DFT results

ordered Sn$_{0.25}$Ge$_{0.5}$Si$_{0.25}$ (I$\bar{4}$2d, no. 122), temperature: 300 by Boltzmann equation in the hybrid HSE06 -> average lattice thermal conductivity at 300 K (HSE06) 29.8 W/m·K, lowest directional lattice thermal conductivity at 300 K from the Boltzmann transport equation with HSE06 27.11 W/m·K, κ$_L$ anisotropy (max/min) at 300 K from the HSE06 phonon BTE 1.15, phonon ⟨Γ/ω⟩ at 300 K (HSE06, BTE) 0.25 %, off-diagonal fraction κ$_{OD}$/κ$_L$ at 300 K from phonon Boltzmann transport at the HSE06 level 0.54 %
Ac$_2$O$_2$(O$_2$) (C2/m, no. 12), temperature: 300 by Boltzmann equation in the hybrid HSE06 -> average lattice thermal conductivity at 300 K (HSE06) 8.1 W/m·K, lowest directional lattice thermal conductivity at 300 K from the Boltzmann transport equation with HSE06 6.00 W/m·K, κ$_L$ anisotropy (max/min) at 300 K from the HSE06 phonon BTE 1.57, phonon ⟨Γ/ω⟩ at 300 K (HSE06, BTE) 2.40 %, off-diagonal fraction κ$_{OD}$/κ$_L$ at 300 K from phonon Boltzmann transport at the HSE06 level 1.68 %
Cu2Zn3O5 (I-4m2), temperature: 300 by Boltzmann equation in the hybrid HSE06 (remark: without scattering by spins) -> average lattice thermal conductivity at 300 K (HSE06) 26.6 W/m·K, lowest directional lattice thermal conductivity at 300 K from the Boltzmann transport equation with HSE06 12.70 W/m·K, κ$_L$ anisotropy (max/min) at 300 K from the HSE06 phonon BTE 2.64
CuZnO2 (P42/mmc), temperature: 300 by Boltzmann equation in the hybrid HSE06 (remark: without scattering by spins) -> average lattice thermal conductivity at 300 K (HSE06) 33.4 W/m·K, lowest directional lattice thermal conductivity at 300 K from the Boltzmann transport equation with HSE06 16.73 W/m·K, κ$_L$ anisotropy (max/min) at 300 K from the HSE06 phonon BTE 2.50
CuAlSi$_2$As$_4$ (I$\bar{4}$, no. 82), temperature: 300 by Boltzmann equation in the hybrid HSE06 -> average lattice thermal conductivity at 300 K (HSE06) 29.2 W/m·K, lowest directional lattice thermal conductivity at 300 K from the Boltzmann transport equation with HSE06 26.78 W/m·K, κ$_L$ anisotropy (max/min) at 300 K from the HSE06 phonon BTE 1.13, phonon ⟨Γ/ω⟩ at 300 K (HSE06, BTE) 0.51 %, off-diagonal fraction κ$_{OD}$/κ$_L$ at 300 K from phonon Boltzmann transport at the HSE06 level 0.35 %
Ta2Pt2InGa (P-4m2), temperature: 300 by Boltzmann equation in the hybrid HSE06 -> average lattice thermal conductivity at 300 K (HSE06) 18.1 W/m·K, lowest directional lattice thermal conductivity at 300 K from the Boltzmann transport equation with HSE06 17.03 W/m·K, κ$_L$ anisotropy (max/min) at 300 K from the HSE06 phonon BTE 1.10, phonon ⟨Γ/ω⟩ at 300 K (HSE06, BTE) 0.33 %, off-diagonal fraction κ$_{OD}$/κ$_L$ at 300 K from phonon Boltzmann transport at the HSE06 level 0.28 %
scheelite-type LuVO4 (I41/a), temperature: 300 by Boltzmann equation in the hybrid HSE06 -> average lattice thermal conductivity at 300 K (HSE06) 5.55 W/m·K, lowest directional lattice thermal conductivity at 300 K from the Boltzmann transport equation with HSE06 4.57 W/m·K, κ$_L$ anisotropy (max/min) at 300 K from the HSE06 phonon BTE 1.32, mean phonon Γ/ω (HSE06, 300 K) 2.0 %, off-diagonal fraction κ$_{OD}$/κ$_L$ at 300 K from phonon Boltzmann transport at the HSE06 level 6.55 %; vs measured: LuVO4 (I41/amd): thermal conductivity = 7.5 W/(m K) (single crystal, along a, undoped, approximate literature average)
CuTaO3 (R-3c), temperature: 300 by Boltzmann equation in the hybrid HSE06 -> average lattice thermal conductivity at 300 K (HSE06) 5.46 W/m·K, lowest directional lattice thermal conductivity at 300 K from the Boltzmann transport equation with HSE06 5.10 W/m·K, κ$_L$ anisotropy (max/min) at 300 K from the HSE06 phonon BTE 1.21, mean phonon Γ/ω (HSE06, 300 K) 4.3 %, off-diagonal fraction κ$_{OD}$/κ$_L$ at 300 K from phonon Boltzmann transport at the HSE06 level 11.11 %
orthorhombic Pb$_2$Sb$_2$O$_7$ (Ima2, no. 46), temperature: 300 by Boltzmann equation in the hybrid HSE06 -> average lattice thermal conductivity at 300 K (HSE06) 1.75 W/m·K, lowest directional lattice thermal conductivity at 300 K from the Boltzmann transport equation with HSE06 1.57 W/m·K, κ$_L$ anisotropy (max/min) at 300 K from the HSE06 phonon BTE 1.28, mean phonon Γ/ω (HSE06, 300 K) 3.0 %, off-diagonal fraction κ$_{OD}$/κ$_L$ at 300 K from phonon Boltzmann transport at the HSE06 level 29.30 %
Ni$_4$VO$_5$ (I4/m, no. 87), temperature: 300 by Boltzmann equation in the hybrid HSE06 (remark: without scattering by spins) -> average lattice thermal conductivity at 300 K (HSE06) 21.0 W/m·K, lowest directional lattice thermal conductivity at 300 K from the Boltzmann transport equation with HSE06 20.99 W/m·K, κ$_L$ anisotropy (max/min) at 300 K from the HSE06 phonon BTE 1.01
Li$_3$Ti$_4$SbO$_{12}$ (R3, no. 146), temperature: 300 by Boltzmann equation in the hybrid HSE06 -> average lattice thermal conductivity at 300 K (HSE06) 4.2 W/m·K, lowest directional lattice thermal conductivity at 300 K from the Boltzmann transport equation with HSE06 3.90 W/m·K, κ$_L$ anisotropy (max/min) at 300 K from the HSE06 phonon BTE 1.11, phonon ⟨Γ/ω⟩ at 300 K (HSE06, BTE) 2.80 %, off-diagonal fraction κ$_{OD}$/κ$_L$ at 300 K from phonon Boltzmann transport at the HSE06 level 19.69 %
half-Heusler LiZnP, temperature: 300 by Boltzmann equation in the hybrid HSE06 -> average lattice thermal conductivity at 300 K (HSE06) 9.2 W/m·K, lowest directional lattice thermal conductivity at 300 K from the Boltzmann transport equation with HSE06 9.18 W/m·K, κ$_L$ anisotropy (max/min) at 300 K from the HSE06 phonon BTE 1.00, phonon ⟨Γ/ω⟩ at 300 K (HSE06, BTE) 2.70 %, off-diagonal fraction κ$_{OD}$/κ$_L$ at 300 K from phonon Boltzmann transport at the HSE06 level 1.00 %